trigonal InPbIO₆ [P312] by PBEsol => formation energy from the elements -1.03 eV per atom